Calculated properties

CsHS [I4/m]; r2SCAN+D3(BJ) (remark: without LO-TO splitting); highest phonon wavenumber at q = 0 (without LO–TO splitting) 2530 cm⁻¹